Relaxed structures from a DFT study of atomic Cl adsorbed on Si-terminated NiSi2(111) precovered with 3.5 CH3 per nm²

They can include metastable forms and reference structures, such as a clean host or a free molecule. Learned potentials proposed many of the starting structures, and made any amorphous part.

A slab (C4ClH12Ni36Si72), relaxed in rev-vdW-DF2 with the first 54 atoms held:
125
Lattice="11.5344 0 0 -5.7672 9.9891 0 0 0 27.5" pbc="T T F"
Si 0 2.22 6
Si 3.845 2.22 6
Si 7.69 2.22 6
Si -1.922 5.55 6
Si 1.922 5.55 6
Si 5.767 5.55 6
Si -3.845 8.879 6
Si 0 8.879 6
Si 3.845 8.879 6
Ni 1.922 1.11 6.785
Ni 5.767 1.11 6.785
Ni 9.612 1.11 6.785
Ni 0 4.44 6.785
Ni 3.845 4.44 6.785
Ni 7.69 4.44 6.785
Ni -1.922 7.769 6.785
Ni 1.922 7.769 6.785
Ni 5.767 7.769 6.785
Si 0 0 7.57
Si 3.845 0 7.57
Si 7.69 0 7.57
Si -1.922 3.33 7.57
Si 1.922 3.33 7.57
Si 5.767 3.33 7.57
Si -3.845 6.659 7.57
Si 0 6.659 7.57
Si 3.845 6.659 7.57
Si 1.922 1.11 9.139
Si 5.767 1.11 9.139
Si 9.612 1.11 9.139
Si 0 4.44 9.139
Si 3.845 4.44 9.139
Si 7.69 4.44 9.139
Si -1.922 7.769 9.139
Si 1.922 7.769 9.139
Si 5.767 7.769 9.139
Ni 0 0 9.924
Ni 3.845 0 9.924
Ni 7.69 0 9.924
Ni -1.922 3.33 9.924
Ni 1.922 3.33 9.924
Ni 5.767 3.33 9.924
Ni -3.845 6.659 9.924
Ni 0 6.659 9.924
Ni 3.845 6.659 9.924
Si 0 2.22 10.709
Si 3.845 2.22 10.709
Si 7.69 2.22 10.709
Si -1.922 5.55 10.709
Si 1.922 5.55 10.709
Si 5.767 5.55 10.709
Si -3.845 8.879 10.709
Si 0 8.879 10.709
Si 3.845 8.879 10.709
Si -1.895 3.31 12.285
Si 1.95 3.306 12.274
Si 5.799 3.31 12.285
Si -3.814 6.643 12.299
Si 0.027 6.637 12.274
Si 3.876 6.639 12.297
Si -5.734 9.972 12.298
Si -1.888 9.969 12.279
Si 1.954 9.968 12.283
Ni 0.035 2.207 13.049
Ni 3.881 2.2 13.034
Ni 7.713 2.192 13.045
Ni -1.886 5.529 13.05
Ni 1.947 5.522 13.029
Ni 0.038 8.856 13.035
Ni 5.797 5.52 13.057
Ni -3.8 8.869 13.058
Ni 3.87 8.861 13.055
Si 1.959 1.1 13.844
Si 5.798 1.084 13.824
Si 9.647 1.095 13.824
Si 3.87 4.415 13.831
Si 7.728 4.415 13.826
Si -1.879 7.745 13.845
Si 1.952 7.738 13.831
Si 5.807 7.753 13.799
Si 0.035 4.42 13.866
Si 3.907 2.194 15.444
Si 1.959 5.505 15.433
Si 0.066 8.845 15.445
Si 0.058 2.186 15.466
Si 7.732 2.178 15.488
Si -1.863 5.516 15.467
Si 5.833 5.503 15.532
Si -3.783 8.846 15.504
Si 3.897 8.856 15.531
Ni 5.823 7.733 16.043
Ni 1.992 1.089 16.119
Ni 5.81 1.067 16.084
Ni 9.667 1.089 16.085
Ni 3.882 4.41 16.095
Ni 7.758 4.397 16.086
Ni -1.847 7.738 16.122
Ni 1.974 7.714 16.095
Ni 0.055 4.404 16.169
Si -1.888 3.286 16.913
Si 1.995 3.302 16.901
Si 5.818 3.293 16.946
Si -3.787 6.629 16.937
Si 0.068 6.641 16.906
Si 3.904 6.624 16.922
Si -5.707 9.954 16.934
Si -1.85 9.967 16.899
Si 1.973 9.95 16.946
C 0.082 0.015 18.827
C 5.781 3.282 18.84
C -3.729 6.629 18.831
C 1.943 9.928 18.84
Cl 3.951 6.663 19.055
H 7.891 0.946 19.243
H -0.056 1.056 19.159
H 4.97 2.62 19.179
H 6.739 2.921 19.243
H 5.588 4.296 19.218
H -2.891 5.995 19.16
H -3.56 7.652 19.196
H 2.714 9.241 19.217
H 5.053 9.374 19.248
H -4.713 9.643 19.195
H 0.958 9.571 19.178
H 6.866 6.249 19.256

A slab (C4ClH12Ni36Si72), relaxed in rev-vdW-DF2 with the first 54 atoms held:
125
Lattice="11.5344 0 0 -5.7672 9.9891 0 0 0 27.5" pbc="T T F"
Si 0 2.22 6
Si 3.845 2.22 6
Si 7.69 2.22 6
Si -1.922 5.55 6
Si 1.922 5.55 6
Si 5.767 5.55 6
Si -3.845 8.879 6
Si 0 8.879 6
Si 3.845 8.879 6
Ni 1.922 1.11 6.785
Ni 5.767 1.11 6.785
Ni 9.612 1.11 6.785
Ni 0 4.44 6.785
Ni 3.845 4.44 6.785
Ni 7.69 4.44 6.785
Ni -1.922 7.769 6.785
Ni 1.922 7.769 6.785
Ni 5.767 7.769 6.785
Si 0 0 7.57
Si 3.845 0 7.57
Si 7.69 0 7.57
Si -1.922 3.33 7.57
Si 1.922 3.33 7.57
Si 5.767 3.33 7.57
Si -3.845 6.659 7.57
Si 0 6.659 7.57
Si 3.845 6.659 7.57
Si 1.922 1.11 9.139
Si 5.767 1.11 9.139
Si 9.612 1.11 9.139
Si 0 4.44 9.139
Si 3.845 4.44 9.139
Si 7.69 4.44 9.139
Si -1.922 7.769 9.139
Si 1.922 7.769 9.139
Si 5.767 7.769 9.139
Ni 0 0 9.924
Ni 3.845 0 9.924
Ni 7.69 0 9.924
Ni -1.922 3.33 9.924
Ni 1.922 3.33 9.924
Ni 5.767 3.33 9.924
Ni -3.845 6.659 9.924
Ni 0 6.659 9.924
Ni 3.845 6.659 9.924
Si 0 2.22 10.709
Si 3.845 2.22 10.709
Si 7.69 2.22 10.709
Si -1.922 5.55 10.709
Si 1.922 5.55 10.709
Si 5.767 5.55 10.709
Si -3.845 8.879 10.709
Si 0 8.879 10.709
Si 3.845 8.879 10.709
Si -1.891 3.311 12.274
Si 1.956 3.307 12.286
Si 5.799 3.313 12.285
Si -3.811 6.641 12.287
Si 0.032 6.64 12.284
Si 3.876 6.641 12.297
Si -5.736 9.97 12.285
Si -1.889 9.969 12.289
Si 1.952 9.972 12.286
Ni 0.029 2.2 13.037
Ni 3.882 2.197 13.047
Ni 7.725 2.205 13.04
Ni -1.886 5.525 13.039
Ni 1.949 5.523 13.045
Ni 5.807 5.528 13.046
Ni -3.811 8.86 13.048
Ni 0.034 8.857 13.049
Ni 3.878 8.868 13.044
Si 1.953 1.089 13.827
Si 5.804 1.092 13.83
Si 9.647 1.094 13.846
Si 0.031 4.417 13.848
Si 3.884 4.423 13.838
Si 7.728 4.417 13.848
Si -1.885 7.745 13.83
Si 1.96 7.741 13.838
Si 5.796 7.751 13.839
Si 0.057 2.175 15.454
Si 3.91 2.186 15.497
Si 7.739 2.192 15.455
Si -1.855 5.519 15.454
Si 1.965 5.516 15.487
Si 5.833 5.501 15.487
Si -3.789 8.847 15.495
Si 0.058 8.839 15.498
Si 3.912 8.861 15.487
Ni 1.977 1.082 16.084
Ni 5.835 1.074 16.088
Ni 9.66 1.091 16.122
Ni 0.054 4.389 16.122
Ni 3.892 4.413 16.098
Ni 7.764 4.409 16.122
Ni -1.868 7.727 16.088
Ni 1.996 7.741 16.099
Ni 5.824 7.721 16.098
Si -1.867 3.299 16.9
Si 1.985 3.286 16.919
Si -3.785 6.639 16.92
Si 3.902 6.625 16.947
Si -1.867 9.955 16.94
Si 1.967 9.954 16.923
Si 5.821 3.301 16.954
Si 0.064 6.625 16.954
Si -5.713 9.952 16.953
C 11.524 0.002 18.843
C 5.883 3.331 18.844
C 0.062 6.56 18.845
C -1.869 9.958 18.84
Cl 3.903 6.624 19.072
H 0.009 1.047 19.188
H 3.627 0.967 19.214
H 6.775 2.786 19.19
H 5.937 4.374 19.19
H 0.938 5.99 19.19
H -0.857 6.066 19.193
H -2.599 9.226 19.215
H 4.826 9.513 19.185
H -0.871 9.693 19.219
H 4.981 2.867 19.269
H 0.115 7.575 19.266
H -4.924 9.447 19.272

A slab (C4ClH12Ni36Si72), relaxed in rev-vdW-DF2 with the first 54 atoms held:
125
Lattice="11.5344 0 0 -5.7672 9.9891 0 0 0 27.5" pbc="T T F"
Si 0 2.22 6
Si 3.845 2.22 6
Si 7.69 2.22 6
Si -1.922 5.55 6
Si 1.922 5.55 6
Si 5.767 5.55 6
Si -3.845 8.879 6
Si 0 8.879 6
Si 3.845 8.879 6
Ni 1.922 1.11 6.785
Ni 5.767 1.11 6.785
Ni 9.612 1.11 6.785
Ni 0 4.44 6.785
Ni 3.845 4.44 6.785
Ni 7.69 4.44 6.785
Ni -1.922 7.769 6.785
Ni 1.922 7.769 6.785
Ni 5.767 7.769 6.785
Si 0 0 7.57
Si 3.845 0 7.57
Si 7.69 0 7.57
Si -1.922 3.33 7.57
Si 1.922 3.33 7.57
Si 5.767 3.33 7.57
Si -3.845 6.659 7.57
Si 0 6.659 7.57
Si 3.845 6.659 7.57
Si 1.922 1.11 9.139
Si 5.767 1.11 9.139
Si 9.612 1.11 9.139
Si 0 4.44 9.139
Si 3.845 4.44 9.139
Si 7.69 4.44 9.139
Si -1.922 7.769 9.139
Si 1.922 7.769 9.139
Si 5.767 7.769 9.139
Ni 0 0 9.924
Ni 3.845 0 9.924
Ni 7.69 0 9.924
Ni -1.922 3.33 9.924
Ni 1.922 3.33 9.924
Ni 5.767 3.33 9.924
Ni -3.845 6.659 9.924
Ni 0 6.659 9.924
Ni 3.845 6.659 9.924
Si 0 2.22 10.709
Si 3.845 2.22 10.709
Si 7.69 2.22 10.709
Si -1.922 5.55 10.709
Si 1.922 5.55 10.709
Si 5.767 5.55 10.709
Si -3.845 8.879 10.709
Si 0 8.879 10.709
Si 3.845 8.879 10.709
Si -1.891 3.309 12.275
Si 1.953 3.312 12.273
Si 5.798 3.313 12.294
Si -3.816 6.64 12.293
Si 0.03 6.641 12.287
Si 3.874 6.642 12.282
Si -5.739 9.97 12.272
Si -1.889 9.97 12.297
Si 1.951 9.973 12.292
Ni 0.033 2.201 13.031
Ni 3.868 2.203 13.05
Ni 7.734 2.202 13.049
Ni -1.881 5.518 13.035
Ni 1.948 5.525 13.04
Ni -3.819 8.869 13.04
Ni 3.877 8.866 13.043
Ni 5.795 5.532 13.053
Ni 0.035 8.855 13.068
Si 1.949 1.092 13.841
Si 5.802 1.1 13.805
Si 9.652 1.09 13.842
Si 0.035 4.415 13.841
Si 3.875 4.423 13.843
Si 7.722 4.426 13.838
Si -1.901 7.74 13.806
Si 1.964 7.743 13.827
Si 5.8 7.75 13.853
Si 0.052 2.187 15.412
Si 1.964 5.52 15.448
Si 3.905 2.187 15.496
Si 7.748 2.189 15.494
Si -1.851 5.511 15.468
Si 5.818 5.508 15.492
Si -3.788 8.852 15.477
Si 3.897 8.851 15.452
Si 0.054 8.842 15.557
Ni 5.826 1.081 16.049
Ni 1.962 1.086 16.118
Ni 9.686 1.084 16.119
Ni 0.058 4.386 16.119
Ni 3.883 4.415 16.12
Ni 7.759 4.414 16.099
Ni -1.879 7.725 16.05
Ni 1.988 7.729 16.09
Ni 5.821 7.737 16.137
Si -1.877 3.305 16.909
Si 1.966 3.299 16.889
Si -3.779 6.627 16.946
Si 0.041 6.624 16.94
Si 3.882 6.634 16.903
Si -5.716 9.963 16.894
Si -1.865 9.95 16.936
Si 1.977 9.964 16.936
Si 5.826 3.299 16.952
C 5.774 3.371 18.843
C 0.055 6.525 18.831
C -1.965 9.975 18.828
C 2.096 9.969 18.829
Cl -3.815 6.652 19.074
H 2.978 9.381 19.129
H 3.647 1.018 19.176
H 7.991 1.011 19.19
H 4.848 2.911 19.217
H 5.803 4.424 19.162
H -0.841 5.987 19.175
H 0.954 5.978 19.154
H -2.816 9.358 19.153
H 6.642 2.851 19.274
H 0.063 7.527 19.283
H 1.201 9.533 19.295
H -1.045 9.579 19.282

A slab (C4ClH12Ni36Si72), relaxed in rev-vdW-DF2 with the first 54 atoms held:
125
Lattice="11.5344 0 0 -5.7672 9.9891 0 0 0 27.5" pbc="T T F"
Si 0 2.22 6
Si 3.845 2.22 6
Si 7.69 2.22 6
Si -1.922 5.55 6
Si 1.922 5.55 6
Si 5.767 5.55 6
Si -3.845 8.879 6
Si 0 8.879 6
Si 3.845 8.879 6
Ni 1.922 1.11 6.785
Ni 5.767 1.11 6.785
Ni 9.612 1.11 6.785
Ni 0 4.44 6.785
Ni 3.845 4.44 6.785
Ni 7.69 4.44 6.785
Ni -1.922 7.769 6.785
Ni 1.922 7.769 6.785
Ni 5.767 7.769 6.785
Si 0 0 7.57
Si 3.845 0 7.57
Si 7.69 0 7.57
Si -1.922 3.33 7.57
Si 1.922 3.33 7.57
Si 5.767 3.33 7.57
Si -3.845 6.659 7.57
Si 0 6.659 7.57
Si 3.845 6.659 7.57
Si 1.922 1.11 9.139
Si 5.767 1.11 9.139
Si 9.612 1.11 9.139
Si 0 4.44 9.139
Si 3.845 4.44 9.139
Si 7.69 4.44 9.139
Si -1.922 7.769 9.139
Si 1.922 7.769 9.139
Si 5.767 7.769 9.139
Ni 0 0 9.924
Ni 3.845 0 9.924
Ni 7.69 0 9.924
Ni -1.922 3.33 9.924
Ni 1.922 3.33 9.924
Ni 5.767 3.33 9.924
Ni -3.845 6.659 9.924
Ni 0 6.659 9.924
Ni 3.845 6.659 9.924
Si 0 2.22 10.709
Si 3.845 2.22 10.709
Si 7.69 2.22 10.709
Si -1.922 5.55 10.709
Si 1.922 5.55 10.709
Si 5.767 5.55 10.709
Si -3.845 8.879 10.709
Si 0 8.879 10.709
Si 3.845 8.879 10.709
Si -1.892 3.313 12.287
Si 1.951 3.311 12.283
Si 5.798 3.309 12.284
Si -3.811 6.641 12.296
Si 0.028 6.643 12.298
Si 3.874 6.638 12.281
Si -5.735 9.971 12.274
Si -1.89 9.973 12.29
Si 1.954 9.971 12.275
Ni 0.025 2.193 13.04
Ni 7.728 2.194 13.038
Ni 1.953 5.531 13.043
Ni 5.798 5.531 13.042
Ni -3.818 8.863 13.047
Ni 3.879 8.864 13.022
Ni 3.876 2.202 13.051
Ni -1.89 5.527 13.07
Ni 0.043 8.866 13.051
Si 1.955 1.094 13.846
Si 5.801 1.096 13.848
Si 9.645 1.083 13.842
Si 0.04 4.41 13.829
Si 7.715 4.41 13.826
Si 1.967 7.748 13.838
Si 5.792 7.747 13.834
Si -1.888 7.76 13.806
Si 3.878 4.422 13.857
Si 3.899 8.854 15.422
Si 0.046 2.184 15.453
Si 3.9 2.181 15.467
Si 7.755 2.182 15.452
Si 1.976 5.521 15.48
Si 5.823 5.52 15.48
Si -3.793 8.849 15.499
Si 0.058 8.848 15.499
Si -1.867 5.515 15.555
Ni 1.964 1.086 16.121
Ni 5.837 1.085 16.123
Ni 9.668 1.063 16.116
Ni 0.065 4.398 16.089
Ni 3.9 4.404 16.138
Ni 7.733 4.396 16.085
Ni -1.867 7.742 16.051
Ni 1.995 7.746 16.099
Ni 5.804 7.744 16.096
Si -1.869 3.287 16.939
Si 1.962 3.3 16.911
Si 5.831 3.301 16.906
Si -3.797 6.633 16.938
Si 0.062 6.635 16.94
Si -5.727 9.942 16.917
Si 1.987 9.943 16.914
Si -1.869 9.957 16.943
Si 3.899 6.637 16.962
C 3.888 0.071 18.835
C 9.659 3.18 18.83
C 0.125 6.625 18.835
C 7.662 6.63 18.832
H 3.885 1.134 19.125
Cl 3.897 6.583 19.086
H -0.975 2.64 19.163
H 8.766 2.623 19.155
H 6.796 6.036 19.16
H 1.008 6.058 19.162
H -4 7.66 19.198
H 0.215 7.656 19.208
H -2.78 9.581 19.246
H -1.888 4.177 19.293
H -2.958 6.205 19.267
H -0.777 6.165 19.262
H -0.983 9.582 19.256
